DFT results

Ir [Fm-3m], unsupported (111) film with a thickness of 3.11 nm, made, 14 atomic layers, with 7.8 F atoms/nm² adsorbed in an ordered layer on the top face, 300 K, current along [1-21]; DFT (r2SCAN) (remark: not checked against measurements); ballistic Landauer conductance per unit width at μ − E_F = -0.2 eV: 60.3 G₀/nm; ballistic Landauer conductance per unit width at μ − E_F = -0.1 eV: 60.6 G₀/nm; ballistic Landauer conductance per unit width at μ − E_F = +0.1 eV: 60.5 G₀/nm; ballistic Landauer conductance per unit width at μ − E_F = +0.2 eV: 60.4 G₀/nm
Ti [P63/mmc], unsupported (0001) film with a thickness of 0.23 nm, made, 1 atomic layer, 300 K, current along [11-20]; PBEsol on rescaled r²SCAN geometries (remark: not checked against measurements); ballistic conductance per unit width: 5.59 G₀/nm; ballistic conductance per unit cross-sectional area: 1.89 ×10¹⁵ S/m²; ratio of ballistic conductance per cross-sectional area to that of the bulk: 2.89; ratio of electrical conductivity to that of the bulk for a common constant relaxation time: 4.07; relative contribution of the majority spin channel to the total ballistic conductance: 75 %